DFT results

Li₃K (space group Fm3̄m) by PBEsol (remark: doubtful: the cell and its end members may not have kept one structure) -> mixing energy relative to K and Li in the Im3̄m structure 164.8 meV/atom